{"formula": "P63mc 4H-SiC with 2.78% Te occupancy of the C sublattice (1.3×10²¹ cm⁻³)", "case": "periodic array of neutral dopants, site beside 4 Si (hexagonal), at the undoped r2SCAN lattice, site symmetry m, no spin-orbit coupling", "xc": "r2SCAN", "remark": "not checked against measurements; another form is close in energy, and other methods may prefer it; the conduction band edge is ill-defined", "energy shift on doping of the lowest component of the split conduction band minimum [eV]": -0.732, "unfolding weight of the lowest-energy CBM sublevel [%]": 33, "energy of the second-lowest split conduction-band-edge level in the doped crystal relative to the undoped edge [eV]": -0.079, "spectral weight of the second-lowest level formed by splitting of the conduction band edge Ec [%]": 47, "energy shift due to doping of the third-lowest-lying level of the split conduction band bottom [eV]": 0.414, "spectral weight of the third-lowest level into which the conduction band edge splits [%]": 10}
{"formula": "ZnO (P63mc) with Sn on 2.08% of the Zn sites (8.8×10²⁰ cm⁻³)", "case": "periodic array of neutral dopants, at the undoped r2SCAN lattice, no spin-orbit coupling", "xc": "r2SCAN", "remark": "not checked against measurements; the conduction band edge is ill-defined", "energy shift on doping of the lowest component of the split conduction band minimum [eV]": -0.339, "unfolding weight of the lowest-energy CBM sublevel [%]": 83, "energy of the second-lowest split conduction-band-edge level in the doped crystal relative to the undoped edge [eV]": 1.135, "spectral weight of the second-lowest level formed by splitting of the conduction band edge Ec [%]": 16}